First-principles data

Within DFT-LDA, Nb3Rh (Pm-3n) is found to have a density of states within about 0.2 eV of the Fermi energy of 0.805 states/eV per atom.
Within SCAN, Ir1 Pt1 W2 (I4/mmm, #139) is found to have a density of states within about 0.2 eV of the Fermi energy of 0.518 states/eV per atom and a mean Fermi speed of 5.661 10⁵ m/s.
Pd3 Pt1 W2 (Pmm2, #25) was studied in r2SCAN meta-GGA, where its density of states within about 0.2 eV of the Fermi energy equals 0.538 states/eV per atom.
Within LAK, B2 VRu (Pm-3m) (+3% uniaxial strain along [111]) is found to have a density of states within about 0.2 eV of the Fermi energy of 1.583 states/eV per atom, a mean Fermi speed of 3.030 10⁵ m/s, a strain energy of 9.078 meV atom⁻¹ and a uniaxial stress (tension positive) of 7.267 GPa.
Within DFT-LDA, Al1 Cu1 Mo2 (P4/mmm, #123) is found to have a density of states within about 0.2 eV of the Fermi energy of 0.484 states/eV per atom and a mean Fermi speed of 5.591 10⁵ m/s.
Co1 I1 Te1 (Pmmn, #59) (1 GPa) was studied in optB88-vdW, where its density of states within about 0.2 eV of the Fermi energy equals 0.474 states/eV per atom.
Fe1 O1 Sc3 (Pm-3m, #221) (ε<sub>biax</sub> = -1.5% in the (111) plane) was studied in r2SCAN+rVV10, where its density of states within about 0.2 eV of the Fermi energy equals 0.900 states/eV per atom, its spin polarization near E<sub>F</sub> equals 39.16 %, its largest local magnetic moment (spin contribution) equals 2.824 μB, its strain energy equals 5.033 meV atom⁻¹ and its mean biaxial stress (tension positive) equals -3.502 GPa.
Ti5In3 (Cmmm) was studied in AM05, where its density of states within about 0.2 eV of the Fermi energy equals 1.260 states/eV per atom.
Rh2 Ti1 Zn1 (P4/mmm, #123) was studied in HSE06 hybrid DFT, where its density of states within about 0.2 eV of the Fermi energy equals 0.163 states/eV per atom, its mean Fermi speed equals 3.890 10⁵ m/s, its Hill shear modulus equals 94.17 GPa, its VRH-averaged elastic modulus E equals 244.7 GPa, its elastic stiffness constant C<sub>11</sub> equals 329.4 GPa and its elastic stiffness constant C<sub>12</sub> equals 166.7 GPa.
Within DFT (PBEsol), Ag1 Au1 In1 Zn1 (F-43m, #216) is found to have a density of states within about 0.2 eV of the Fermi energy of 0.211 states/eV per atom and a mean Fermi speed of 13.70 10⁵ m/s.
ordered Ta<sub>2</sub>Ge<sub>0.5</sub>Si<sub>0.5</sub>N (P-6m2, #187) (lattice parameters set to V<sub>4</sub>GeSiN<sub>2</sub> values) was studied in SCAN, where its density of states within about 0.2 eV of the Fermi energy equals 0.489 states/eV per atom.
Al5 Si1 (Cmmm, #65) was studied in OFR2, where its density of states within about 0.2 eV of the Fermi energy equals 0.399 states/eV per atom.
TiV2S4Se2 (P-3m1) was studied in vdW-DF, where its density of states within about 0.2 eV of the Fermi energy equals 0.430 states/eV per atom, its spin polarization near E<sub>F</sub> equals 71.89 % and its largest local magnetic moment (spin contribution) equals 1.282 μB.
Within DFT-LDA, Ba2 Mn1 Se6 Ti1 (P-3m1, #164) (ε<sub>biax</sub> = +2.25% in the (0001) plane) (remark: not the ground state) is found to have a density of states within about 0.2 eV of the Fermi energy of 0.324 states/eV per atom, a spin polarization near E<sub>F</sub> of -2.90 % and a largest local magnetic moment (spin contribution) of 2.687 μB.
Ag1 Cu3 Mg1 Sc1 (R3m, #160) was studied in DFT (PBEsol), where its density of states within about 0.2 eV of the Fermi energy equals 0.554 states/eV per atom.
D022 VNi<sub>3</sub> (shear strain of +1.12% between the [100] and [001] directions) was studied in r2SCAN meta-GGA, where its density of states within about 0.2 eV of the Fermi energy equals 0.616 states/eV per atom, its mean Fermi speed equals 2.906 10⁵ m/s, its strain energy equals 0.644 meV atom⁻¹ and its shear stress equals 1.696 GPa.